Relaxed structures from a DFT study of these cases:
- (cyclopentadienyl)trimethoxohafnium adsorbed on a full inhibitor layer of butanethiol (bound by BuSH → C4H9S* + ½ H2; 6.1 per nm²) on bare W(110)
- the reaction HfCp(OMe)3 → C8H13HfO3* + H* (by C-H scission; HfCp(OMe)3 = (cyclopentadienyl)trimethoxohafnium) at a full inhibitor layer of butanethiol (bound by BuSH → C4H9S* + ½ H2; 6.1 per nm²) on bare W(110)
- the reaction [C4H9S]* + HfCp(OMe)3 → OMe* + [C4H9S]Hf(C5H5)(OMe)2 (HfCp(OMe)3 = (cyclopentadienyl)trimethoxohafnium) at a full inhibitor layer of butanethiol (bound by BuSH → C4H9S* + ½ H2; 6.1 per nm²) on bare W(110)
- the reaction HfCp(OMe)3 → Hf(C5H5)(OMe)2* + OMe* (HfCp(OMe)3 = (cyclopentadienyl)trimethoxohafnium) at a full inhibitor layer of butanethiol (bound by BuSH → C4H9S* + ½ H2; 6.1 per nm²) on bare W(110)
- (cyclopentadienyl)trimethoxohafnium adsorbed on a full inhibitor layer of butanethiol (bound by BuSH → C4H9S* + ½ H2; 6.1 per nm²), less one molecule per cell, on bare W(110)
- the reaction HfCp(OMe)3 → C8H13HfO3* + H* (by C-H scission; HfCp(OMe)3 = (cyclopentadienyl)trimethoxohafnium) at a full inhibitor layer of butanethiol (bound by BuSH → C4H9S* + ½ H2; 6.1 per nm²), less one molecule per cell, on bare W(110)
- the reaction [C4H9S]* + HfCp(OMe)3 → OMe* + [C4H9S]Hf(C5H5)(OMe)2 (HfCp(OMe)3 = (cyclopentadienyl)trimethoxohafnium) at a full inhibitor layer of butanethiol (bound by BuSH → C4H9S* + ½ H2; 6.1 per nm²), less one molecule per cell, on bare W(110)
- the reaction HfCp(OMe)3 → Hf(C5H5)(OMe)2* + OMe* (HfCp(OMe)3 = (cyclopentadienyl)trimethoxohafnium) at a full inhibitor layer of butanethiol (bound by BuSH → C4H9S* + ½ H2; 6.1 per nm²), less one molecule per cell, on bare W(110)

They can include metastable forms and reference structures, such as a clean host or a free molecule. Learned potentials proposed many of the starting structures, and made any amorphous part.

A slab (C44H95HfO3S9W84), relaxed in r2SCAN+rVV10 with the first 42 atoms held:
236
Lattice="12.9382 0 0 -5.9863 11.47 0 0 0 35" pbc="T T F"
W 3.862 0.273 6
W 11.586 0.819 6
W 6.373 1.365 6
W 1.159 1.912 6
W 8.883 2.458 6
W 3.669 3.004 6
W -1.545 3.55 6
W 6.179 4.096 6
W 0.965 4.643 6
W 8.69 5.189 6
W 3.476 5.735 6
W -1.738 6.281 6
W 5.986 6.827 6
W 0.772 7.374 6
W 8.497 7.92 6
W 3.283 8.466 6
W -1.931 9.012 6
W 5.793 9.558 6
W 0.579 10.104 6
W -4.635 10.651 6
W 3.09 11.197 6
W 0 0 8.235
W 7.724 0.546 8.235
W 2.51 1.092 8.235
W 10.235 1.639 8.235
W 5.021 2.185 8.235
W -0.193 2.731 8.235
W 7.531 3.277 8.235
W 2.317 3.823 8.235
W 10.042 4.37 8.235
W 4.828 4.916 8.235
W -0.386 5.462 8.235
W 7.338 6.008 8.235
W 2.124 6.554 8.235
W -3.09 7.101 8.235
W 4.635 7.647 8.235
W -0.579 8.193 8.235
W 7.145 8.739 8.235
W 1.931 9.285 8.235
W -3.283 9.832 8.235
W 4.441 10.378 8.235
W -0.772 10.924 8.235
W 3.858 0.275 10.449
W 8.878 2.465 10.449
W 3.684 2.997 10.443
W -4.624 10.651 10.446
W 11.588 0.819 10.485
W 6.382 1.353 10.453
W 1.164 1.912 10.494
W -1.544 3.557 10.5
W 6.17 4.102 10.457
W 0.972 4.638 10.491
W 8.692 5.185 10.457
W 3.472 5.74 10.504
W -1.75 6.287 10.453
W 5.988 6.829 10.476
W 0.752 7.361 10.484
W 8.489 7.92 10.454
W 3.276 8.449 10.473
W -1.925 9.011 10.453
W 5.793 9.562 10.495
W 0.577 10.098 10.465
W 3.103 11.205 10.491
W 7.713 0.549 12.621
W 2.519 1.102 12.62
W 5.019 2.168 12.639
W -0.204 2.711 12.612
W 7.522 3.266 12.627
W 10.037 4.367 12.627
W 4.85 4.898 12.626
W -3.1 7.098 12.623
W -0.593 8.203 12.634
W 7.158 8.744 12.611
W -3.278 9.823 12.633
W 4.392 10.291 12.629
W -0.788 10.926 12.643
W 2.349 3.784 12.736
W 7.338 5.994 12.655
W 2.117 6.603 12.678
W 1.887 9.289 12.665
W 10.198 1.637 12.769
W -0.429 5.479 12.778
W 4.635 7.612 12.8
W -5.961 11.433 12.761
S 11.249 0.237 14.437
S 9.049 3.059 14.519
S 0.676 4.111 14.451
S -1.567 6.871 14.516
S 6.579 7.353 14.533
S 0.793 10.628 14.485
S -4.138 11.115 14.517
S 4.253 3.435 14.564
S 3.333 6.804 14.756
H 3.694 0.61 15.735
H 6.882 1.221 15.745
H 2.471 8.889 15.71
H 6.27 3.995 15.755
H 9.045 5.094 15.808
H 8.484 8.156 15.773
H -1.41 8.898 15.812
H 10.603 4.256 15.949
C 7.262 0.217 15.961
H 8.355 0.245 15.962
C 2.629 0.538 15.974
H 2.21 1.549 15.982
C 9.518 4.124 15.992
C 5.216 4.151 16.005
H 5.003 5.222 16.001
C -1.021 7.891 15.992
H 0.072 7.93 15.955
C 3.212 8.152 16.027
C 7.409 8.183 15.979
H 4.193 8.637 16.016
H 7.083 9.226 15.962
C 11.666 0.849 16.144
H -0.188 0.963 16.123
H 11.213 1.84 16.188
C 1.067 4.694 16.18
H 2.157 4.739 16.201
H 0.683 5.714 16.203
H 0.889 2.828 17.242
H 7.968 3.334 17.247
H -0.581 3.785 17.233
H 7.385 6.443 17.239
H -2.646 7.22 17.217
H -3.186 10.243 17.177
H 5.667 10.436 17.186
H -0.388 11.101 17.184
C 0.708 11.104 17.24
H 4.138 11.289 17.24
H 5.127 2.451 17.323
C 4.794 3.496 17.306
C 9.055 3.474 17.281
C 0.51 3.854 17.307
C -1.552 7.278 17.272
H 5.934 7.416 17.337
C 7.027 7.481 17.266
H 1.007 10.053 17.326
C -3.635 11.242 17.252
C 5.223 11.433 17.282
H 9.479 2.466 17.363
H 3.698 3.458 17.359
H -1.203 6.243 17.361
C 2.91 7.545 17.389
H -4.714 11.073 17.352
H 3.452 6.595 17.49
H 1.847 7.285 17.455
H 3.949 0.628 18.415
H 6.811 1.435 18.417
H 8.976 5.279 18.45
H -4.274 8.264 18.421
H -1.493 9.099 18.412
C 7.148 0.395 18.484
H 8.244 0.441 18.495
C 2.868 0.476 18.503
C 5.319 4.24 18.531
H 6.411 4.316 18.475
C 9.436 4.286 18.516
H 10.517 4.462 18.511
H 4.952 5.272 18.503
C -1.141 8.066 18.512
C 7.574 8.193 18.497
H 4.359 8.677 18.492
H 7.214 9.228 18.499
H 2.774 9.409 18.468
C 11.607 0.591 18.618
H -0.242 0.717 18.64
H 2.434 1.481 18.563
H -0.047 8.129 18.556
C 3.289 8.446 18.558
H 11.195 1.605 18.668
C 0.901 4.462 18.656
H 1.994 4.523 18.717
H 0.546 5.498 18.7
H -3.031 10.155 19.729
H 0.716 2.649 19.828
C 4.904 3.586 19.842
C 9.032 3.611 19.821
H -0.731 3.652 19.839
C 0.362 3.683 19.848
H 7.547 6.483 19.837
H -2.758 7.334 19.765
C -1.672 7.456 19.803
C 7.181 7.514 19.799
H 5.609 10.264 19.842
C -3.432 11.171 19.777
H -0.429 11.192 19.804
C 0.664 11.239 19.781
C 5.171 11.266 19.837
H 5.304 2.57 19.921
H 9.506 2.63 19.918
H 3.816 3.517 19.918
H 7.951 3.457 19.871
H 6.093 7.474 19.909
C 2.978 7.809 19.905
H 1.037 10.216 19.89
H -4.512 11.086 19.932
H 4.085 11.146 19.854
H -1.236 6.469 19.983
H 3.516 6.864 20.031
H 1.913 7.584 20.003
H 2.982 0.186 20.657
H 6.979 0.341 20.652
H 5.25 4.156 20.708
H 9.326 4.21 20.686
H 7.585 8.044 20.665
H -1.436 8.085 20.663
H 3.257 8.456 20.742
H 11.455 0.296 20.762
H 0.687 4.131 20.789
H 1.883 2.086 21.81
H 0.725 8.454 22.009
H 3.635 2.111 22.082
H 6.535 6.324 22.41
C 2.672 2.464 22.469
O 2.64 3.855 22.512
H 5.703 7.887 22.461
O 1.497 6.689 22.712
H -0.451 7.34 22.732
O 4.531 6.246 22.838
C 0.571 7.725 22.813
C 5.757 6.897 22.926
H 2.521 2.028 23.465
Hf 2.852 5.53 23.45
H 0.663 8.255 23.77
H 6.065 7.028 23.972
H 1.165 3.671 25.369
H 3.824 3.314 25.487
C 1.903 4.447 25.51
C 3.307 4.259 25.57
C 1.643 5.829 25.633
H 0.67 6.296 25.6
C 3.91 5.526 25.731
H 4.97 5.72 25.788
C 2.884 6.501 25.761
H 3.022 7.567 25.858

A slab (C44H95HfO3S9W84), relaxed in r2SCAN+rVV10 with the first 42 atoms held:
236
Lattice="12.9382 0 0 -5.9863 11.47 0 0 0 35" pbc="T T F"
W 3.862 0.273 6
W 11.586 0.819 6
W 6.373 1.365 6
W 1.159 1.912 6
W 8.883 2.458 6
W 3.669 3.004 6
W -1.545 3.55 6
W 6.179 4.096 6
W 0.965 4.643 6
W 8.69 5.189 6
W 3.476 5.735 6
W -1.738 6.281 6
W 5.986 6.827 6
W 0.772 7.374 6
W 8.497 7.92 6
W 3.283 8.466 6
W -1.931 9.012 6
W 5.793 9.558 6
W 0.579 10.104 6
W -4.635 10.651 6
W 3.09 11.197 6
W 0 0 8.235
W 7.724 0.546 8.235
W 2.51 1.092 8.235
W 10.235 1.639 8.235
W 5.021 2.185 8.235
W -0.193 2.731 8.235
W 7.531 3.277 8.235
W 2.317 3.823 8.235
W 10.042 4.37 8.235
W 4.828 4.916 8.235
W -0.386 5.462 8.235
W 7.338 6.008 8.235
W 2.124 6.554 8.235
W -3.09 7.101 8.235
W 4.635 7.647 8.235
W -0.579 8.193 8.235
W 7.145 8.739 8.235
W 1.931 9.285 8.235
W -3.283 9.832 8.235
W 4.441 10.378 8.235
W -0.772 10.924 8.235
W 3.858 0.275 10.45
W 8.877 2.465 10.449
W 3.684 2.997 10.444
W -4.624 10.652 10.446
W 11.589 0.819 10.484
W 6.382 1.353 10.453
W 1.164 1.913 10.495
W -1.545 3.557 10.5
W 6.17 4.101 10.458
W 0.971 4.639 10.492
W 8.692 5.185 10.457
W 3.471 5.739 10.506
W -1.75 6.287 10.453
W 5.987 6.829 10.476
W 0.752 7.361 10.484
W 8.488 7.92 10.454
W 3.275 8.449 10.473
W -1.925 9.011 10.453
W 5.792 9.562 10.496
W 0.577 10.098 10.466
W 3.104 11.205 10.491
W 7.713 0.55 12.62
W 2.518 1.101 12.62
W 5.019 2.167 12.639
W -0.205 2.71 12.613
W 7.522 3.266 12.629
W 10.036 4.367 12.627
W 4.849 4.897 12.626
W -3.099 7.096 12.624
W -0.593 8.202 12.633
W 7.16 8.744 12.61
W -3.278 9.822 12.632
W 4.392 10.292 12.631
W -0.789 10.925 12.644
W 2.347 3.785 12.744
W 7.339 5.993 12.655
W 2.116 6.604 12.678
W 1.887 9.289 12.666
W 10.197 1.637 12.769
W -0.428 5.477 12.78
W 4.636 7.612 12.801
W -5.963 11.434 12.761
S 11.252 0.244 14.441
S 9.052 3.06 14.522
S 0.67 4.11 14.461
S -1.566 6.873 14.517
S 6.57 7.353 14.526
S 0.797 10.634 14.486
S -4.139 11.114 14.513
S 4.241 3.432 14.557
S 3.329 6.811 14.758
H 3.687 0.595 15.749
H 6.909 1.231 15.742
H 2.461 8.893 15.716
H 6.238 4 15.77
H 9.09 5.107 15.798
H 8.451 8.177 15.785
H -1.389 8.917 15.79
H 10.628 4.235 15.946
C 7.272 0.222 15.962
H 8.366 0.233 15.967
C 2.621 0.519 15.983
H 2.201 1.529 16.003
C 5.181 4.141 16.014
C 9.541 4.128 15.989
H 4.956 5.21 16.022
C -1.014 7.907 15.982
H 0.08 7.931 15.951
C 3.212 8.164 16.026
C 7.375 8.184 15.984
H 4.188 8.658 16.003
H 7.03 9.221 15.972
C 11.672 0.874 16.142
H -0.182 0.99 16.12
H 11.217 1.865 16.177
C 1.06 4.711 16.185
H 2.148 4.793 16.194
H 0.642 5.718 16.209
H 7.371 6.434 17.23
H -2.655 7.282 17.21
H -3.2 10.204 17.155
H 5.67 10.471 17.204
H -0.391 11.139 17.181
C 0.705 11.12 17.24
C -3.648 11.202 17.247
C 11.218 0.001 17.291
H 5.099 2.42 17.305
H 0.958 2.85 17.266
H 7.97 3.396 17.253
C 4.758 3.463 17.303
C 9.061 3.498 17.283
H -0.544 3.758 17.272
C 0.546 3.863 17.327
C -1.56 7.314 17.265
H 5.905 7.386 17.332
C 6.997 7.465 17.264
H 0.983 10.063 17.327
H -4.728 11.033 17.34
H 4.145 11.331 17.257
H 9.451 2.476 17.367
H 3.662 3.418 17.352
H -1.237 6.27 17.359
C 2.93 7.556 17.391
H 3.493 6.619 17.493
H 1.873 7.272 17.462
H 3.933 0.562 18.431
H 6.842 1.449 18.42
H 9.059 5.314 18.439
H -4.316 8.271 18.416
H -1.45 9.136 18.401
C 2.852 0.41 18.513
C 7.158 0.402 18.484
H 8.255 0.426 18.495
C 5.276 4.191 18.541
H 6.367 4.278 18.486
C 9.474 4.302 18.513
H 10.562 4.43 18.509
H 4.899 5.221 18.53
C -1.129 8.094 18.503
H -0.034 8.126 18.549
C 7.534 8.178 18.498
H 4.358 8.719 18.49
H 7.155 9.206 18.51
H 2.758 9.421 18.463
C 11.623 0.639 18.62
H -0.226 0.761 18.638
H 2.419 1.414 18.592
C 3.293 8.468 18.556
H 11.215 1.655 18.664
C 0.94 4.497 18.664
H 2.031 4.605 18.699
H 0.544 5.519 18.707
H -3.069 10.056 19.689
C 4.867 3.511 19.841
C 9.041 3.654 19.822
H 7.542 6.456 19.82
H -2.771 7.427 19.761
C -1.68 7.499 19.792
C 7.165 7.483 19.799
C -3.455 11.075 19.767
H -0.428 11.234 19.811
C 0.665 11.252 19.781
C 5.187 11.323 19.845
H 5.272 2.496 19.898
H 0.846 2.687 19.853
H 9.473 2.654 19.927
H 3.779 3.434 19.917
H 7.955 3.545 19.873
H -0.63 3.646 19.903
C 0.462 3.71 19.876
H 6.08 7.432 19.928
C 2.993 7.828 19.905
H 1.011 10.219 19.884
H 5.62 10.32 19.856
H -4.536 11.002 19.923
H 4.1 11.208 19.864
H -1.291 6.49 19.956
H 3.554 6.897 20.037
H 1.933 7.574 19.994
H 2.968 0.059 20.658
H 7 0.341 20.654
H 5.21 4.067 20.717
H 9.359 4.247 20.684
H 7.58 8.007 20.663
H -1.41 8.107 20.658
H 3.25 8.484 20.74
H 11.474 0.358 20.766
H 0.802 4.173 20.806
H 1.936 1.884 21.851
H 3.704 1.84 21.997
H 0.735 8.074 22.053
H 6.736 5.832 22.236
H -0.293 6.66 22.35
C 2.781 2.179 22.483
H 6.115 7.442 22.636
O 2.797 3.556 22.658
O 4.746 5.916 22.729
O 1.708 6.397 22.717
C 0.581 7.211 22.712
C 6.049 6.379 22.892
H 2.687 1.655 23.443
Hf 3.08 5.275 23.471
H 0.355 7.588 23.718
H 6.394 6.253 23.927
H 3.041 2.969 25.624
H 5.261 4.475 25.619
C 3.076 4.047 25.661
H 0.92 4.615 25.668
C 4.245 4.84 25.657
C 1.958 4.915 25.679
C 2.441 6.246 25.703
C 3.851 6.202 25.684
H 1.835 7.14 25.704
H 4.514 7.054 25.668

A slab (C40H86HfO3S8W84), relaxed in r2SCAN+rVV10 with the first 42 atoms held:
222
Lattice="12.9382 0 0 -5.9863 11.47 0 0 0 32.5" pbc="T T F"
W 3.862 0.273 6
W 11.586 0.819 6
W 6.373 1.365 6
W 1.159 1.912 6
W 8.883 2.458 6
W 3.669 3.004 6
W -1.545 3.55 6
W 6.179 4.096 6
W 0.965 4.643 6
W 8.69 5.189 6
W 3.476 5.735 6
W -1.738 6.281 6
W 5.986 6.827 6
W 0.772 7.374 6
W 8.497 7.92 6
W 3.283 8.466 6
W -1.931 9.012 6
W 5.793 9.558 6
W 0.579 10.104 6
W -4.635 10.651 6
W 3.09 11.197 6
W 0 0 8.235
W 7.724 0.546 8.235
W 2.51 1.092 8.235
W 10.235 1.639 8.235
W 5.021 2.185 8.235
W -0.193 2.731 8.235
W 7.531 3.277 8.235
W 2.317 3.823 8.235
W 10.042 4.37 8.235
W 4.828 4.916 8.235
W -0.386 5.462 8.235
W 7.338 6.008 8.235
W 2.124 6.554 8.235
W -3.09 7.101 8.235
W 4.635 7.647 8.235
W -0.579 8.193 8.235
W 7.145 8.739 8.235
W 1.931 9.285 8.235
W -3.283 9.832 8.235
W 4.441 10.378 8.235
W -0.772 10.924 8.235
W 3.859 0.274 10.456
W 11.583 0.816 10.483
W 6.375 1.357 10.458
W 1.169 1.913 10.487
W 8.882 2.465 10.464
W 3.683 3.004 10.461
W -1.548 3.56 10.487
W 6.171 4.101 10.461
W 0.957 4.629 10.482
W 8.693 5.186 10.455
W 3.465 5.727 10.497
W -1.744 6.293 10.461
W 5.982 6.826 10.466
W 0.771 7.36 10.497
W 8.488 7.919 10.457
W 3.278 8.459 10.454
W -1.922 9.007 10.461
W 5.8 9.567 10.484
W 0.58 10.101 10.467
W -4.627 10.653 10.463
W 3.094 11.206 10.483
W 7.713 0.557 12.615
W 2.517 1.085 12.621
W 5.017 2.173 12.648
W -0.224 2.678 12.602
W 7.516 3.269 12.645
W 10.033 4.371 12.623
W 4.826 4.928 12.647
W 7.336 5.996 12.648
W 2.163 6.617 12.616
W -3.099 7.091 12.647
W -0.568 8.195 12.649
W 7.16 8.734 12.614
W -3.283 9.813 12.643
W 4.416 10.336 12.618
W 4.633 7.626 12.686
W 1.913 9.275 12.688
W -0.782 10.916 12.65
W 10.208 1.632 12.763
W 2.334 3.806 12.777
W -0.407 5.467 12.776
W 6.959 11.443 12.768
S 0.568 3.981 14.428
S 11.182 0.154 14.495
S 4.132 3.473 14.532
S -1.546 6.898 14.534
S 6.383 7.275 14.49
S 0.795 10.67 14.492
S -4.108 11.13 14.546
S 9.056 3.162 14.553
H 6.634 1.26 15.73
H 8.839 5.255 15.743
H 8.287 8.117 15.692
H 4.605 8.962 15.717
H 3.132 9.861 15.693
H 3.809 0.465 15.754
H 5.887 4.57 15.783
H -1.451 8.961 15.784
H 8.236 0.528 15.927
C 7.219 8.157 15.925
H 6.901 9.201 15.888
C 7.163 0.327 15.951
C 2.739 0.511 15.982
H 2.43 1.559 15.964
C 9.359 4.327 15.995
C 4.824 4.427 15.997
H 10.433 4.531 16.014
H 4.327 5.4 15.976
C -1.049 7.966 15.998
H 0.042 8.017 15.978
C 4.842 11.024 16.238
C 0.557 3.931 16.281
C 4.058 9.736 16.262
H 0.212 1.816 16.453
H -1.247 2.776 16.473
H 1.612 3.908 16.569
H 0.13 4.888 16.592
H 10.299 0.383 16.716
H 5.826 10.931 16.706
C -0.214 2.749 16.837
H 2.01 8.091 17.024
H 3.497 7.167 17.09
H 5.102 2.703 17.245
H 7.78 3.56 17.231
H 7.262 6.467 17.244
H -2.682 7.304 17.221
C 6.872 7.492 17.24
H -3.302 10.237 17.228
H -0.354 11.024 17.236
C 0.735 11.147 17.245
C 4.581 3.668 17.285
C 8.869 3.689 17.28
C -1.59 7.381 17.287
H 5.785 7.4 17.336
H 1.15 10.136 17.306
C -3.617 11.287 17.277
H 9.285 2.677 17.364
H 3.515 3.424 17.374
H -1.225 6.354 17.413
H -4.71 11.265 17.377
C 2.929 7.949 17.602
C 3.73 9.242 17.663
H 4.646 9.088 18.244
H 3.162 10.005 18.206
H 8.511 8.345 18.346
H 4.062 0.496 18.426
H 8.229 0.641 18.437
C -0.186 2.76 18.365
H 6.075 4.706 18.44
H 8.856 5.511 18.431
C 7.421 8.263 18.437
H -1.556 9.232 18.385
H 7.045 9.293 18.399
C 2.97 0.487 18.509
C 7.146 0.468 18.479
H 2.67 1.54 18.524
H 6.688 1.463 18.454
C 5.014 4.446 18.526
C 9.248 4.492 18.521
C -1.202 8.203 18.514
H 10.338 4.597 18.554
H 4.475 5.399 18.567
H 2.673 7.59 18.598
H -0.109 8.271 18.574
H 12.357 0.651 18.696
H 10.912 1.658 18.693
H 0.855 2.715 18.705
H -0.576 3.721 18.722
H 2.104 4.912 18.914
C 11.961 1.624 18.998
H 0.839 6.071 19.351
H 5.337 2.736 19.832
C 4.77 3.672 19.815
H 7.663 3.777 19.823
C 8.753 3.858 19.815
C 1.632 5.43 19.758
H 7.416 6.607 19.849
H -2.85 7.56 19.778
C -1.759 7.626 19.809
C 7.044 7.633 19.771
H -3.129 10.236 19.83
H 1.305 10.257 19.843
C 0.807 11.23 19.782
C -3.437 11.285 19.809
H 9.158 2.85 19.939
H 3.713 3.414 19.921
H 5.959 7.599 19.892
H -0.27 11.055 19.859
H -4.525 11.306 19.925
H -1.38 6.615 19.986
H 11.994 1.674 20.089
H 3.827 10.796 20.212
H 1.168 4.673 20.404
O 2.575 6.176 20.455
H 7.453 8.201 20.612
H 2.988 0.312 20.677
H 7.099 0.349 20.651
H 5.049 4.265 20.688
H 9.049 4.448 20.687
H -1.489 8.244 20.669
H 5.436 10.233 20.699
O 3.913 8.881 20.952
C 4.369 10.198 20.953
Hf 3.356 7.259 21.842
H 4.236 10.669 21.936
H 0.212 7.246 22.186
O 4.996 6.359 22.285
H 6.423 4.905 22.512
H 1.389 9.623 22.588
H 6.983 6.571 22.749
C 1.05 7.439 22.839
C 6.143 5.886 22.912
C 1.667 8.689 23.054
H 1.531 5.41 23.634
C 1.751 6.467 23.599
C 2.755 8.497 23.943
H 5.988 5.782 23.994
C 2.795 7.125 24.289
H 3.434 9.261 24.292
H 3.52 6.656 24.937

A slab (C32H72S8W84), relaxed in r2SCAN+rVV10 with the first 42 atoms held:
196
Lattice="12.9382 0 0 -5.9863 11.47 0 0 0 27.5" pbc="T T F"
W 3.862 0.273 6
W 11.586 0.819 6
W 6.373 1.365 6
W 1.159 1.912 6
W 8.883 2.458 6
W 3.669 3.004 6
W -1.545 3.55 6
W 6.179 4.096 6
W 0.965 4.643 6
W 8.69 5.189 6
W 3.476 5.735 6
W -1.738 6.281 6
W 5.986 6.827 6
W 0.772 7.374 6
W 8.497 7.92 6
W 3.283 8.466 6
W -1.931 9.012 6
W 5.793 9.558 6
W 0.579 10.104 6
W -4.635 10.651 6
W 3.09 11.197 6
W 0 0 8.235
W 7.724 0.546 8.235
W 2.51 1.092 8.235
W 10.235 1.639 8.235
W 5.021 2.185 8.235
W -0.193 2.731 8.235
W 7.531 3.277 8.235
W 2.317 3.823 8.235
W 10.042 4.37 8.235
W 4.828 4.916 8.235
W -0.386 5.462 8.235
W 7.338 6.008 8.235
W 2.124 6.554 8.235
W -3.09 7.101 8.235
W 4.635 7.647 8.235
W -0.579 8.193 8.235
W 7.145 8.739 8.235
W 1.931 9.285 8.235
W -3.283 9.832 8.235
W 4.441 10.378 8.235
W -0.772 10.924 8.235
W -1.744 6.301 10.442
W 3.863 0.27 10.459
W 11.585 0.811 10.469
W 6.374 1.357 10.467
W 1.15 1.907 10.476
W 8.878 2.452 10.471
W 3.689 3.001 10.452
W -1.545 3.55 10.476
W 6.169 4.092 10.468
W 0.964 4.636 10.469
W 8.695 5.201 10.485
W 3.469 5.73 10.472
W 5.981 6.824 10.474
W 0.785 7.373 10.473
W 8.485 7.926 10.487
W 3.292 8.452 10.451
W -1.932 8.997 10.485
W 5.785 9.588 10.462
W 0.577 10.096 10.47
W -4.639 10.652 10.493
W 3.075 11.196 10.463
W 7.735 0.536 12.632
W 2.53 1.123 12.618
W 2.303 3.809 12.626
W 10.054 4.38 12.609
W -0.395 5.437 12.624
W 2.143 6.594 12.628
W 4.61 7.601 12.61
W 7.139 8.707 12.623
W 4.438 10.367 12.649
W 10.224 1.618 12.663
W 5.014 2.196 12.687
W -0.226 2.671 12.666
W 7.534 3.247 12.656
W 4.822 4.938 12.724
W 7.273 5.941 12.666
W -0.55 8.184 12.686
W 1.94 9.254 12.672
W -3.25 9.87 12.662
W -0.76 10.936 12.652
W 0.019 0.002 12.791
W -3.046 7.099 12.81
S 0.692 4.198 14.393
S 8.017 7.366 14.425
S 9.159 2.929 14.475
S 0.869 10.512 14.475
S -4.044 11.216 14.538
S 4.536 3.493 14.722
S -1.466 7.232 14.712
S 5.737 10.316 14.664
H -2.468 4.744 15.508
H 7.669 1.014 15.686
H 3.833 0.411 15.841
H 10.63 0.674 15.834
H 6.261 4.784 15.836
H -1.326 9.433 15.765
H 2.55 1.627 15.919
H 6.613 3.045 15.913
C 9.669 4.091 15.865
H 2.681 11.032 15.937
C 1.66 11.418 15.923
C 2.76 0.559 16.002
H 12.388 0.731 16.016
C 5.831 3.799 16.034
H 8.771 4.695 16.005
C 11.515 0.073 16.053
H 1.171 5.698 16.148
H 6.47 7.885 16.11
C 7.562 7.883 16.146
C -1.754 8.478 16.074
C 0.608 4.76 16.161
H -2.833 8.597 16.173
H 7.893 8.925 16.191
H -0.445 5.005 16.312
H 11.038 2.869 16.989
H 2.173 3.569 17.03
H 5.893 0.1 17.147
C 10.05 3.327 17.117
H 0.561 2.872 17.197
C 1.124 3.814 17.222
H 7.695 6.049 17.242
H 9.183 6.974 17.247
H -0.025 7.89 17.199
C 0.915 11.143 17.212
H 9.346 2.499 17.265
C 8.094 7.064 17.299
C -1.114 7.92 17.332
H 0.793 10.062 17.343
H -3.543 10.359 17.317
C -3.718 11.44 17.309
H 1.186 0.112 17.392
C 5.153 3.711 17.39
H 4.338 4.446 17.432
H 4.542 10.15 17.361
C 5.434 10.791 17.367
H 4.682 2.726 17.489
H -1.424 6.874 17.457
H 6.289 10.112 17.459
H 7.833 1.314 18.237
H -2.218 5.066 18.195
C 7.635 0.252 18.419
H 4.034 0.44 18.438
C 10.033 4.226 18.35
H 9.038 4.67 18.441
C 2.954 0.604 18.513
H 10.537 0.924 18.494
H 2.81 1.687 18.47
H 6.929 3.235 18.513
H 6.531 4.94 18.483
H -1.192 9.735 18.498
H 2.629 11.24 18.497
C 11.387 0.244 18.579
H 12.28 0.882 18.567
C 6.093 3.941 18.567
C 0.969 4.483 18.591
H 1.562 5.404 18.601
C 7.686 7.715 18.623
C -1.466 8.68 18.603
H 8.03 8.756 18.622
H -0.073 4.797 18.708
H 6.592 7.763 18.676
H -2.553 8.662 18.737
H -1.566 3.054 19.6
C 10.379 3.507 19.646
C 6.878 0.094 19.729
H 5.909 0.597 19.686
H 0.302 8.122 19.729
C 2.44 0.069 19.842
H 0.822 2.658 19.758
H 2.432 3.374 19.752
C 1.366 3.606 19.769
H 9.32 6.913 19.809
C -0.787 8.084 19.829
H 1.364 0.231 19.938
H 9.662 2.708 19.853
C 5.39 3.813 19.912
C 8.232 7.005 19.856
H -3.365 10.465 19.932
C 5.325 10.955 19.896
H 4.93 2.827 20.021
H 4.597 4.559 20.007
H 7.821 5.998 19.955
H -1.063 7.033 19.956
H 6.173 10.274 20.006
H 4.413 10.354 19.951
H 0.707 10.511 19.954
H 10.365 4.197 20.493
H 7.436 0.522 20.566
H 2.926 0.561 20.688
H 6.081 3.952 20.746
H 1.149 4.103 20.718
H -1.058 8.616 20.743
H 11.315 0.164 20.752
H 7.981 7.555 20.766
